Calculated properties

With PBEsol, we obtain for CuAu₃Mn₂ (P4/mmm) an incompressibility of 149 GPa. Calculations on Cs2CdZrO4 (I-4) with LDA yield an incompressibility of 49 GPa.